| Formula | Case | Theory | V Hirshfeld charge [e] | q$_{Hirshfeld}$(terminal H on central V) [e] | Least positive Hirshfeld charge on one methylamido ligand [e] | Most positive Hirshfeld charge on one methylamido ligand [e] | Hirshfeld spin density on V | Spin population (Hirshfeld) of the terminal hydrogen attached to the central vanadium |
|---|---|---|---|---|---|---|---|---|
| gaseous VH(NHMe)3 | name: hydridotris(methylamido)vanadium | ωB97X-D3(BJ) | 0.39 | -0.15 | -0.09 | -0.06 | 1.00 | -0.01 |